First-principles data

BN [F-43m], P on N's site, neutral, 1e20 defects/cm³ by HSE06 (partly with r2SCAN force constants) + T-matrix and Boltzmann transport (remark: the same calculation in r2SCAN missed its lab check) -> lattice thermal conductivity at room temperature with a boundary scattering length of 20 nm 59.2 W m-1 K-1, lattice thermal conductivity at room temperature with a boundary scattering length of 100 nm 155 W m-1 K-1, lattice thermal conductivity at room temperature with a boundary scattering length of 1000 nm 333 W m-1 K-1
V_O + 2 H near the a-HfO₂/a-In₃GaZn₂O₈ interface, 0.5 Å into the a-In₃GaZn₂O₈ from interface 2 by HSE06 (remark: one site in one model) -> net spin magnetic moment in charge state 0 0.00 μ_B
surface obtained by adding 1.4 Cl atoms per nm² to the bare (100) face of TiN, recoil ejection of Cl from the surface, outward normal impulse on an outermost chlorine atom bound to 1 surface titanium atom, 0.71 nm² simulation cell at 0 K by r2SCAN (remark: not checked against measurements) -> energy cost of removing a neutral chlorine atom with all atomic positions fixed 4.53 eV
a-HfO₂-coated a-SiO₂, O atom (bonded to 2 Si at 1.64 to 1.81 Å and 1 Hf at 2.21 Å; 2.2 Å from the defect's centre; 1.8 Å into the amorphous SiO2 from the interface) at interstitial H (charge -1; 0.9 Å into the amorphous SiO2 from the interface) in a stack by HSE06 (remark: one small model of the interface) -> ground-state intrinsic atomic orbital charge q_IAO of O -0.85 e
clean MgO(100) slab, surface O atom (bonded to 5 Mg, and to C of the adsorbate; 0.1 Å above the adsorbate-free surface's top heavy atom) beside intact adsorbed CO2, coverage 0.71 × 10¹⁴ cm⁻² by r2SCAN on r2SCAN+rVV10 geometries -> atoms-in-molecules (AIM) charge on O in the ground state -1.42 e, Bader charge of O with the core hole (hole charge included) -0.82 e
Si(110), with one H on each top Si atom versus amorphous SiO2 with 4.1 OH per nm², initial uptake of B2H6 with no inhibitor, precursor gas at 10 Pa by transition-state theory on r2SCAN+rVV10 (no better than guessing on published processes) (remark: this method missed its lab check on sticking probabilities; first steps on ideal surfaces, not a film's selectivity; one patch of a glass that a learned potential made; the slab has a lower form; this approach missed its lab check on selectivity; uptake on H-terminated Si(110) may be too low) -> log10 of the uptake rate on H-terminated Si(110) over that on SiO2 (400 °C) -6.3, log10 of the uptake rate on H-terminated Si(110) over that on SiO2 (500 °C) -5.3, log10 of the uptake rate on H-terminated Si(110) over that on SiO2 (600 °C) -4.6
aqueous [Ru(NH3)5(H2O)]³⁺, octahedral, doublet by B3LYP-D4/C-PCM with no outer waters -> shortest bond length from Ru to ammonia 2.079 Å, longest bond length from Ru to ammonia 2.118 Å, Ru–OH2 bond length 2.071 Å
C [Fd3̄m], substitutional Ga solute on the C site at a coherent (111) twin boundary, net charge 0, dopant plus its carrier, as at high doping levels by r2SCAN -> Bader charge of Ga at the site nearest the fault plane 1.33 e, nearest-neighbour distance of Ga at the site closest to the fault plane 1.779 Å, gallium Bader net charge away from the fault (bulk-like site) 1.34 e, nearest-neighbor distance of Ga far from the fault 1.778 Å, relaxation volume far from the fault 10.8 Å³
gaseous NbOCl2⁻, triplet, anion of: dichlorooxoniobium by ωB97M-V//ωB97X-D3(BJ) (remark: the singlet is spin-contaminated, so the true gap may differ much; a ground state's spin is unsure) -> singlet–triplet electronic energy gap (ES − ET) 0.12 eV
theta-phase CuAl₂, (101)[010] symmetric tilt GB, Zn on Cu site, Γ = 1/0.92 atoms/nm² by PBEsol (remark: not checked against measurements; a lower structure of the clean boundary exists) -> solute-induced change in the work of separation per solute atom in the Rice-Wang model, lowest-energy site on either fracture surface (negative = embrittling) -0.45 eV
gas-phase reaction Ge(NEt2)2 → Ge(NHEt)(NEt2) + C2H4 by transition-state theory on ωB97M(2)//PBE0-D3(BJ) (remark: not checked against measurements) -> log10 of the HPL rate constant k∞ in s⁻¹ at 200 °C -16.6, log10 of the HPL rate constant k∞ in s⁻¹ at 300 °C -11.3, log10 of the HPL rate constant k∞ in s⁻¹ at 400 °C -7.6
MgAl₂O₄(311) surface [Fd3̄m], spinel structure, 14.6 Å slab, relaxed in the 1×1 cell, a cut that shares one atomic plane's atoms between the two sides, with O outermost on both sides, on one of the slab's two faces, for the O atom 1.14 Å below the outermost atom by r2SCAN (remark: may depend on the slab's thickness) -> outward displacement from the ideal bulk position -0.11 Å, lateral displacement relative to the bulk-terminated position 0.32 Å, Bader effective charge Q -1.66 e, shortest O-Al interatomic distance 1.784 Å